{"compound": "an adlayer of atomic F on Rh(100)", "system": "1.16 nm² cell", "method": "optB88-vdW//rev-vdW-DF2", "mean formation energy per adsorbate at 0.9 per nm², against F2(g) [eV]": -2.90, "mean formation energy per adsorbate at 2.6 per nm², against F2(g) [eV]": -2.90, "mean formation energy per adsorbate at 5.2 per nm², against F2(g) [eV]": -2.87, "mean formation energy per adsorbate at 7.7 per nm², against F2(g) [eV]": -2.81, "mean formation energy per adsorbate at 10.3 per nm², against F2(g) [eV]": -2.70, "mean formation energy per adsorbate at 13.8 per nm², against F2(g) [eV]": -2.55}
{"compound": "adlayer of Cp on Al/Cu-terminated θ-CuAl2(101)", "system": "lateral cell area: 1.41 nm²", "method": "RPBE//rev-vdW-DF2", "remark": "not checked against measurements; the surface itself rearranges", "adlayer formation energy per adsorbate at 5.0/nm², with gaseous CH4 and H2 as reference states [eV]": 7.49}